Computed values

Compound & Symmetry & System & Functional & Remark & Result \\
\hline
Hf0.5Zr0.5O2 (Pca2₁) doped with Ti at 6.25% of the cation sublattice & - & (001) film, +2% biaxial strain, Hf15Zr15Ti2O64 SQS cell, homogeneous polarization switching via Pbcm with O crossing the cation planes & HSE06 on r²SCAN+rVV10 geometries & not checked against measurements & polarization reversal barrier 195.7 meV per formula unit \\
body-centered cubic molybdenum & - & Ta_{Mo} & DFT (PBEsol) & this method missed its lab check & triply degenerate eigenvalue of the elastic dipole tensor (> 0 for dilatation of the crystal) 3.5 eV \\
YAl3 & P63/mmc & Al-rich by 0.2 at.% & PBEsol + dilute-defect thermodynamics & the same calculation in r2SCAN missed its lab check on diffusion in compounds; a lower path may exist & Q_eff (Y vacancy, ∥ c, 300 °C), formation plus migration 4.12 eV; effective diffusion activation energy parallel to c at 300 °C, divacancy mechanism, including formation and migration terms 4.25 eV; apparent activation energy for diffusion parallel to c by the Y interstitial mechanism at 300 °C, formation and migration energies combined 7.37 eV \\
amorphous TiO2 with 4.1 OH/nm² & - & reaction C2H3O2* + H2O → AcOH + OH* at a full inhibitor layer of acetic acid (bound by AcOH + OH* → C2H3O2* + H2O; 4.1 per nm²), lateral cell area: 1.46 nm² & r²SCAN+rVV10 & one patch of a glass that a learned potential made & lower bound on the imaginary frequency of the transition state 162 cm-1; zero-point energy of the transition state less that of the separated reactants 0.02 eV \\